* BN (F-43m, cubic), H in an interstitial position complexed with H in an interstitial position, charge 0, atom: B with 2 H at 1.09 to 1.44 Å and 3 N at 1.54 Å, 1.1 Å from the defect: PBEsol ΔSCF on r2SCAN geometries (remark: such values missed their lab check, which had only other elements) binding-energy shift of the B 1s photoemission peak from its position in the defect-free material -1.42 eV
* low-cristobalite SiO2 (101) facet terminated by single silanols at 4.9/nm², B atom (bonded to 3 Br, and to O of the surface) of intact adsorbed BBr3, coverage 0.61 per nm²: r2SCAN ΔSCF on r2SCAN+rVV10 geometries (remark: not checked against measurements) B 1s XPS peak shift in binding energy, referenced to B with 3 bonded Br neighbours in BBr3 vapour -0.83 eV, initial-state contribution to the B 1s core-level shift relative to B bonded to 3 Br in gas-phase BBr3 -0.19 eV, electronic relaxation part of the boron 1s XPS shift, referenced to B attached to 3 Br in BBr3 vapour -0.64 eV